Calculated properties

Calculations on an unsupported 8-cation-layer Hf0.5Zr0.5O2 (112) slab cleaved from the tetragonal P42/nmc phase (indices based on a 3.6 × 3.6 × 5.2 Å unit cell, layered Hf/Zr ordering, 5 adsorbed H2O per face, 37 Å² surface cell) with r2SCAN+rVV10 (remark: not checked against measurements; it may have no barrier to the lower form; only metastable) yield an excess energy over the bulk monoclinic (P21/c) polymorph and free H2O molecules at 0 K of -155.0 meV per cation and an E_rel with respect to the lowest minimum located for this film of 78 meV per cation. Calculations on a slab model of the orthorhombic Pbcn HfO2 (111) surface (free-standing, 5 cation layers) (2 adsorbed H2O per face per 48 Å² surface unit cell, indices based on a 4.9 × 5.7 × 5.2 Å unit cell) with r2SCAN on r2SCAN+rVV10 geometries (remark: not checked against measurements; it may have no barrier to the lower form; only metastable) yield an excess energy over the bulk monoclinic (P21/c) polymorph and free H2O molecules at 0 K of 166.7 meV per cation.